formula; space group; case; method; remark; result
Cd2Mg4S5Se; P3m1; +4.5% shear strain between [11-20] and [0001]; DFT (r2SCAN); -; "hole mass (harmonic mean over directions) 0.507 m_e; energy relative to the unstrained cell 2.522 meV/atom; shear stress 0.741 GPa"
Zr-Co compound ZrCo7; P-6m2; -; MACE-MPA-0 (machine-learned potential); -; "elastic constant C44 50.40 GPa; Poisson's ratio (Hill average) 0.364; longitudinal speed of sound in a polycrystal 5.470 km/s; transverse speed of sound in a polycrystal 2.527 km/s; elastic Debye temperature 369.4 K"
In3GaAl2Sb6; Cm; Cm order with 50% unlike pairs; DFT (r2SCAN); -; formation energy -0.23 eV/atom
Mo-Co-Pt-Al compound MoCo5PtAl; Amm2; -; EAM (force field); without LO-TO splitting; highest zone-center phonon 330 cm-1